First-principles data

[HSE] monoclinic ZrO2 in P21/c, N on O's site next to Sc on Zr's site, charge -1, spin 1/2, on the O site with 4 Zr at a mean 2.21 Å, about C1 symmetry, nucleus: Zr with 6 O at 2.09 to 2.25 Å and 1 N at 2.21 Å, 2.21 Å from the atom with the most spin (remark: this charge is never the stable one): site spin magnetisation (Voronoi-cell integration) = -0.008 electrons, local s-channel spin population (PAW-sphere projection) = -0.003 electrons, site-projected net spin of p character (PAW sphere) = -0.001 electrons, d-orbital spin population in the atom's PAW sphere = -0.008 electrons
[r2SCAN on HSE06 geometries] ordered Hf₀.₅Zr₀.₅O₂ in Pc, Co at the Hf position (Co_Hf), polar orthorhombic phase, Hf and Zr in alternate (001) planes, charge -2, spin 3/2, about C1 symmetry, nucleus: Zr with 7 O at 1.98 to 2.29 Å, 3.6 Å from the atom with the most spin: site spin magnetisation (Voronoi-cell integration) = 0.005 electrons
[r2SCAN on HSE06 geometries] monoclinic hafnium oxide, W-Ca pair (W_Hf–Ca_Hf), charge -1, spin 1/2, about C1 symmetry, nucleus: W with 7 O at 1.90 to 2.22 Å, part of the defect and with the most spin: site spin magnetisation (Voronoi-cell integration) = 0.726 electrons
[DD-PBE0 on HSE06 geometries] 4H-silicon carbide in P6₃mc, P-Cl pair (P_Si–Cl_C), 4H polytype, charge +1, spin 1/2, on the hexagonal site of C and the hexagonal site of Si, about Cs symmetry, nucleus: Si with 4 C at 1.89 to 1.90 Å, 2.65 Å from the atom with the most spin: site spin magnetisation (Voronoi-cell integration) = 0.053 electrons
[HSE] rutile TiO2 in P42/mnm, Co on Ti's site, charge +2, spin 3/2, about Cs symmetry, nucleus: Ti with 6 O at 1.82 to 2.17 Å, 2.17 Å from the atom with the most spin (remark: a lower, rearranged state exists): site spin magnetisation (Voronoi-cell integration) = -0.030 electrons, local s-channel spin population (PAW-sphere projection) = -0.002 electrons, site-projected net spin of p character (PAW sphere) = -0.005 electrons, d-orbital spin population in the atom's PAW sphere = -0.026 electrons
[r2SCAN on HSE06 geometries] zinc-blende gallium arsenide, vacancy-Be pair (V_As–Be_Ga), charge -1, spin 1/2, about Cs symmetry, nucleus: Ga with 3 As at 2.51 to 2.64 Å and 1 Ga at 2.85 Å, 3.55 Å from the atom with the most spin, mean of 2 alike (remark: this charge is never the stable one): site spin magnetisation (Voronoi-cell integration) = 0.040 electrons
[PBEsol on HSE06 geometries] wurtzite AlN in P63mc, O on N's site next to Sc on Al's site, charge 0, spin 1/2, about C1 symmetry, nucleus: Sc with 3 N at 2.02 to 2.13 Å and 1 O at 2.14 Å, part of the defect and with the most spin: site spin magnetisation (Voronoi-cell integration) = 0.323 electrons
[r2SCAN on HSE06 geometries] silicon-I, Sn-Au pair (Sn_Si–Au_Si), charge 0, spin 1/2, about Cs symmetry, nucleus: Si with 3 Si at 2.32 to 2.37 Å and 1 Au at 2.40 Å, with the most spin, mean of 2 alike: site spin magnetisation (Voronoi-cell integration) = 0.184 electrons
[PBEsol on HSE06 geometries] α-Al2O3 in R-3c, Sc on Al's site, charge +1, spin 1/2, about C1 symmetry, nucleus: Sc with 6 O at 1.98 to 2.12 Å, part of the defect, 4.29 Å from the atom with the most spin: site spin magnetisation (Voronoi-cell integration) = 0.002 electrons
[r2SCAN on HSE06 geometries] HfSiO4 in I41/amd, Si on Hf's site next to Si on Hf's site, charge +1, spin 1/2, about C1 symmetry, nucleus: Si with 4 O at 1.61 to 1.70 Å, 1.7 Å from the atom with the most spin: site spin magnetisation (Voronoi-cell integration) = -0.008 electrons
[HSE] wurtzite gallium nitride, vacancy-Sc pair (V_Ga–Sc_Ga), charge -2, spin 1/2, about C1 symmetry, nucleus: Sc with 4 N at 1.94 to 2.17 Å, part of the defect, 4.59 Å from the atom with the most spin: site spin magnetisation (Voronoi-cell integration) = 0.001 electrons, d-orbital spin population in the atom's PAW sphere = 0.001 electrons
[DD-PBE0 on HSE06 geometries] β-silicon nitride, Ti-P pair (Ti_Si–P_Si), charge -2, spin 1/2, about C1 symmetry, nucleus: Si with 4 N at 1.68 to 1.75 Å, 3.1 Å from the atom with the most spin, the lower in isotropic coupling's size of 2 such: site spin magnetisation (Voronoi-cell integration) = 0.011 electrons
[PBEsol on HSE06 geometries] beta-gallium oxide, Si-Fe pair (Si_Ga–Fe_Ga), charge +1, spin 5/2, on the Ga site with 4 O at a mean 1.84 Å and the Ga site with 6 O at a mean 2.00 Å, about Cs symmetry, nucleus: Si with 4 O at 1.65 Å, part of the defect, 3.29 Å from the atom with the most spin: site spin magnetisation (Voronoi-cell integration) = 0.005 electrons
[DD-PBE0 on HSE06 geometries] tetragonal rutile tin dioxide, vacancy-Nb pair (V_Sn–Nb_Sn), charge -2, spin 1/2, about C1 symmetry, nucleus: Nb with 6 O at 1.80 to 2.17 Å, part of the defect, 5.02 Å from the atom with the most spin: site spin magnetisation (Voronoi-cell integration) = 0.000 electrons
[DD-PBE0 on HSE06 geometries] zinc-blende Si₀.₅Ge₀.₅, Ag at the Si position (Ag_Si), an ordered alloy, charge 0, spin 1/2, about Cs symmetry, nucleus: Ge with 3 Si at 2.38 to 2.40 Å and 1 Ag at 2.54 Å, with the most spin, mean of 2 alike (remark: not the lowest state that a search found; not HSE06's ground state; may be spin-contaminated; sensitive to the k-mesh): site spin magnetisation (Voronoi-cell integration) = 0.196 electrons
[r2SCAN on HSE06 geometries] diamond (carbon), vacancy-Si pair (V_C–Si_C), charge 0, spin 1, about D3d symmetry, nucleus: C with 4 C at 1.54 to 1.56 Å, 1.54 Å from the atom with the most spin, mean of 6 alike: site spin magnetisation (Voronoi-cell integration) = 0.000 electrons
[r2SCAN on HSE06 geometries] tetragonal strontium titanate, Ru at the Ti position (Ru_Ti), charge +2, spin 1, about C1 symmetry, nucleus: Ti with 6 O at 1.88 to 2.01 Å, 3.93 Å from the atom with the most spin (remark: some of the distortion may be the host's own): site spin magnetisation (Voronoi-cell integration) = 0.003 electrons
[PBEsol on HSE06 geometries] A-lanthanum oxide, Ni at the La position (Ni_La), charge -1, spin 1, about C3v symmetry, nucleus: La with 7 O at 2.37 to 2.86 Å, 3.94 Å from the atom with the most spin, mean of 6 alike: site spin magnetisation (Voronoi-cell integration) = 0.003 electrons
[r2SCAN on HSE06 geometries] wurtzite zinc oxide in P6₃mc, Sn-Ag pair (Sn_Zn–Ag_Zn), charge +2, spin 1/2, about C1 symmetry, nucleus: Zn with 4 O at 1.96 to 1.98 Å, 3.47 Å from the atom with the most spin: site spin magnetisation (Voronoi-cell integration) = 0.008 electrons
[DD-PBE0 on HSE06 geometries] alpha-quartz germanium dioxide in P3₁21, H-Y pair (Hᵢ–Y_Ge), charge +1, spin 1/2, about C1 symmetry, nucleus: Y with 7 O at 2.01 to 3.03 Å, part of the defect, 3.03 Å from the atom with the most spin (remark: a lower, rearranged state exists): site spin magnetisation (Voronoi-cell integration) = -0.002 electrons
[PBEsol on HSE06 geometries] cubic Y2O3 in Ia-3, Hf on Y's site next to N on O's site, charge +1, spin 1/2, on the Y site with 6 O at a mean 2.28 Å, about C1 symmetry, nucleus: Hf with 5 O at 2.10 to 2.18 Å and 1 N at 2.14 Å, part of the defect, 2.14 Å from the atom with the most spin: site spin magnetisation (Voronoi-cell integration) = -0.015 electrons